Simulation summary

r2SCAN+rVV10 run on As2La4O (space group I4/mmm) finished: calculated density = 6.58 g/cm³, energy relative to competing phases = 164 meV per atom, E_coh = 5.48 eV/atom, total density of states (TDOS) at EF = 0.80 per eV per atom
DFT (PBEsol) run on Ta2RhH2 (space group I4/mmm) finished: calculated density = 14.54 g/cm³, energy relative to competing phases = -20 meV per atom, total density of states (TDOS) at EF = 0.30 per eV per atom
r2SCAN+rVV10 run on Pb2PtZr6 (space group P-62m) finished: calculated density = 9.52 g/cm³, energy relative to competing phases = -11 meV per atom, E_coh = 5.88 eV/atom, total density of states (TDOS) at EF = 0.79 per eV per atom
DFT (r2SCAN) run on rhombohedral PbNb2O6 (space group R3m) finished: calculated density = 6.55 g/cm³, energy relative to competing phases = 7 meV per atom, E_coh = 6.24 eV/atom; vs measured: density 6.48 g/cm³ (changbaiite)
vdW-DF3-opt2 run on FSbSe2Sr (space group P4/nmm) finished: calculated density = 5.34 g/cm³, energy relative to competing phases = 5 meV per atom
DFT (r2SCAN) run on Ag2In2Se3Te (space group C2) finished: calculated density = 5.70 g/cm³, energy relative to competing phases = 7 meV per atom, E_coh = 3.04 eV/atom
r2SCAN+rVV10 run on NaPt2Se3 (space group P-3m1) finished: calculated density = 8.11 g/cm³, energy relative to competing phases = -10 meV per atom, E_coh = 4.22 eV/atom
DFT (r2SCAN) run on Ba6Ni5O15 (space group R32) finished: calculated density = 6.22 g/cm³, energy relative to competing phases = 11 meV per atom, E_coh = 5.03 eV/atom
r2SCAN+rVV10 run on double perovskite MoO6Sr2Zn (space group I4/m) finished: calculated density = 5.85 g/cm³, energy relative to competing phases = -13 meV per atom, E_coh = 5.52 eV/atom
DFT (r2SCAN) run on Ta44WB90 (space group C2/m) finished: calculated density = 12.32 g/cm³, energy relative to competing phases = 71 meV per atom, E_coh = 7.45 eV/atom, total density of states (TDOS) at EF = 0.31 per eV per atom
DFT (PBEsol) run on orthorhombic O4SrU finished: calculated density = 7.35 g/cm³, energy relative to competing phases = 40 meV per atom
DFT (r2SCAN) run on CsNaTe (space group P4/nmm) finished: calculated density = 3.86 g/cm³, energy relative to competing phases = -51 meV per atom, E_coh = 2.58 eV/atom
r2SCAN+U run on NiMnV4O12 (space group C2) finished: calculated density = 3.47 g/cm³, energy relative to competing phases = 1 meV per atom
DFT (r2SCAN) run on Co2Ge2Y (space group I4/mmm) finished: calculated density = 7.40 g/cm³, energy relative to competing phases = -67 meV per atom, E_coh = 4.82 eV/atom, total density of states (TDOS) at EF = 0.49 per eV per atom
DFT (r2SCAN) run on BiLiRh2 (space group Fm-3m) finished: calculated density = 11.23 g/cm³, energy relative to competing phases = 21 meV per atom, E_coh = 3.96 eV/atom, total density of states (TDOS) at EF = 0.52 per eV per atom
DFT (r2SCAN) run on Mn3Co4Ga (space group Im-3m) finished: calculated density = 8.52 g/cm³, energy relative to competing phases = 54 meV per atom, E_coh = 4.08 eV/atom, total density of states (TDOS) at EF = 0.59 per eV per atom
r2SCAN+U run on Ca2MoO6Ta (space group P21/m) finished: calculated density = 6.14 g/cm³, energy relative to competing phases = -13 meV per atom
r2SCAN+rVV10 run on Ga3O2Y6 (space group I4/mmm) finished: calculated density = 5.27 g/cm³, energy relative to competing phases = 75 meV per atom, E_coh = 5.28 eV/atom, total density of states (TDOS) at EF = 0.27 per eV per atom
DFT (r2SCAN) run on Ag32O15 (space group P-43m), no spin finished: calculated density = 7.32 g/cm³, E_coh = 3.00 eV/atom
r2SCAN+rVV10 run on BiCuS2 (space group Pnma) finished: calculated density = 6.48 g/cm³, energy relative to competing phases = -4 meV per atom, E_coh = 3.56 eV/atom; vs measured: density 6.38 g/cm³ (emplectite, 298 K)
r2SCAN+rVV10 run on tetragonal scheelite BiO4V finished: calculated density = 7.13 g/cm³, energy relative to competing phases = -72 meV per atom, E_coh = 5.32 eV/atom; vs measured: BiO4V (pucherite, Pbcn): density 6.69 g/cm³
r2SCAN+rVV10 run on wurtzite InP (space group P63mc) finished: calculated density = 4.75 g/cm³, energy relative to competing phases = -247 meV per atom, E_coh = 3.44 eV/atom; vs measured: InP (F-43m): density 4.81 g/cm³, cohesive energy 3.48 eV per atom
r2SCAN+rVV10 run on spinel HgIn2S4 finished: calculated density = 5.74 g/cm³, energy relative to competing phases = -32 meV per atom, E_coh = 3.27 eV/atom; vs measured: density 5.79 g/cm³ (spinel)
DFT (r2SCAN) run on BaGa (space group R-3m) finished: calculated density = 4.36 g/cm³, energy relative to competing phases = 6 meV per atom, E_coh = 2.92 eV/atom, total density of states (TDOS) at EF = 0.30 per eV per atom